Calculated properties

Within PET-OMat-S (machine-learned potential), a two-dimensional structure of SbAs3N4 is found to have a mixing energy relative to isostructural AsN and SbN sheets of 6.862 meV/atom.